Crystal, Space group, System, Functional, Remark, Result
low quartz (SiO₂), -, "fluorine-zirconium pair (F_O–Zr_Si), most stable geometry for each charge state", DD-r²SCAN, not checked against measurements, "ε(-/+) − Ev 7.08 eV; ∂(ε(+1/-1) − E_VBM)/∂P 74 meV/GPa; pressure coefficient of the (+1/-1) transition level relative to the conduction band, as depth below the CBM 55 meV/GPa"
CH₂CH* dissociation to C₂H₂* + H* on the CoSi₂(110) surface exposing both Co and Si, -, -, rev-vdW-DF2, -, "breaking C-H bond distance at the TS 1.45 angstrom; ν‡ (magnitude of the imaginary frequency, fixed slab) 656 cm⁻¹; net atomic Bader charges summed over the adsorbate in the transition state -1.47 e; ZPE correction to the forward barrier -0.14 eV"
"InMe3 adsorbed on chlorinated α-Al2O3(0001), with 5.1 terminal Cl and 5.1 bridging OH per nm²", -, "non-dissociative adsorption, θ = 0.73 nm⁻²", r²SCAN+rVV10, "at best metastable, as a reacted form is lower in r2SCAN+rVV10", d_min(In_ads-Cl_surf) 2.98 angstrom; largest change in d(In–C) from the free to the adsorbed molecule 0.052 angstrom
gallium nitride GaN, -, "lithium-oxygen pair (Li_Ga–O_N), charge 0, spin 1/2, about Cs symmetry, nucleus: Ga with 4 N at 1.93 to 1.95 Å, 1.94 Å from the atom with the most spin", HSE06, -, CQ(⁶⁹Ga) 12.1 MHz; η 0.10; spin density integrated over the atom's Voronoi cell -0.004 electrons; integrated s spin density inside the atomic PAW sphere -0.006 electrons; p-orbital spin population in the atom's PAW sphere -0.010 electrons; d-projected spin magnetization within the atom's PAW sphere 0.009 electrons
OH/Rh(111) with 1.9 EtCp nm⁻² preadsorbed, -, A = 1.57 nm², optB88-vdW//rev-vdW-DF2, the same calculation in rev-vdW-DF2 missed its lab check on clean surfaces; the clean surface's cell may differ in width, "change in adsorbate binding energy from the clean surface (positive = weakened, negative = strengthened) -0.04 eV"
tantalum silicide TaSi₂, "P6₂22, hexagonal", beryllium replacing tantalum (Be_Ta), RPBE on r²SCAN geometries, not checked against measurements, "defect formation energy of dissolved Be, chemical potentials fixed by bulk Be and bulk Ta 3.28 eV"
gas-phase dissociative ionization e⁻ + CoCp(py) → CoCp + pyridine⁺ + 2 e⁻, -, py: pyridine, PBE0-D3(BJ)//ωB97X-D3(BJ), not checked against measurements, minimum energy thermochemically required for the reaction at 0 K 10.44 eV
molybdenum silicide Mo₃Si, "Pm3̄n, cubic", potassium replacing silicon (K_Si), PBEsol on r²SCAN geometries, not checked against measurements, "defect formation energy of dissolved K, chemical potentials fixed by bulk K and bulk Si 8.92 eV"